compound; space group; case; theory; remark; result; measured
MgAg3In3; R-3; (0001) surface, 11.1 Å film; r²SCAN+SOC; doubtful: it includes the strain energy of another functional's geometry; specific surface energy 0.91 J/m^2; -
Ge₂Rh₂Sm; I4/mmm, no. 139; -; DFT (PBEsol); -; "unit-cell parameter a 4.117 angstrom; lattice constant c 10.46 angstrom; crystallographic density Dx 9.392 g/cm^3; mean nearest-neighbour (NN) spacing 2.587 angstrom; shortest interatomic distance d_min 2.436 angstrom"; a = 4.125, c = 10.305 Å (CeAl2Ga2 type)
CaPb2Br6; -; Se substituting for Br (next to 3 Pb) in a sheet, 1 in 18; DFT-LDA; -; electron affinity χ 6.49 eV; -
LaIrGe2; -; (001) film, about 9 Å thick, with Ni for the outermost Ir; r2SCAN meta-GGA; -; electronic density of states near the Fermi level (within about 0.2 eV) 0.472 states/eV per atom; -